First-principles data

crystal & case & theory & remark & detachment energy of nitrogen as a free atom when the Fermi level lies at midgap of amorphous ZrO2 [eV] \\
\hline
V_O + N near the interface of a-ZrO2 on a-Al2O3 & 0.1 Å from interface 1 on the amorphous Al2O3 side & HSE06 hybrid DFT & one site in one model; the defect moves or rebonds away from this site; a lower structure may be missing; includes a wider rearrangement of the stack; not checked against measurements & 2.00 \\